amorphous multicomponent oxide with In, Ga and Zn cations in a mole ratio of 1:4:1, In atom (bonded to 6 O at 2.07 to 2.33 Å), defect-free quenched configuration #1 by HSE06 on r2SCAN geometries (remark: such values missed their lab check, which had only other elements; a learned potential made the glass) → ¹¹⁵In C_Q 220 MHz
copper (Fm-3m), (5 3 -1) surface, non-reconstructed, misoriented from the (110) plane by RPBE on rescaled PBEsol geometries (remark: not checked against measurements) → electron work function 4.2 eV